PBE+D3(BJ) predicts that LiNa2S3 in No. 38 has a calculated VBM–CBM gap of 0.47 eV.
TPSS predicts that Ti3VO8 in Cm has a calculated VBM–CBM gap of 0.54 eV.
WC gives SnKCsCl6 in No. 216 a calculated VBM–CBM gap of 2.46 eV.
When bulk Ta2Si (I4/mcm) is measured, the band gap is 0 eV (metallic, no gap). DFT-LDA predicts that the (101) facet of ditantalum silicide (Ta2Si) in No. 140 (7.9 Å film) has a calculated VBM–CBM gap of 0.00 eV.
HSE06@PBE gives B2AsSb (11-20) in No. 160 (7.2 Å film) a calculated VBM–CBM gap of 1.07 eV.
As measured, HfTiO4 (orthorhombic, Pbcn) has an optical gap of 3.42 eV (nanostructure, nanocrystalline sputtered film, allowed indirect transition, optical transmission). HSE06 hybrid DFT predicts that the (001) facet of hafnium titanate (HfTiO4) in No. 13 (5.0 Å film) has a calculated VBM–CBM gap of 4.44 eV.
HSE06@PBE predicts that YLaO2I2 in No. 74 has a calculated VBM–CBM gap of 4.69 eV.
PBE0@PBE predicts that GeSi5 in No. 12 has a calculated VBM–CBM gap of 1.71 eV.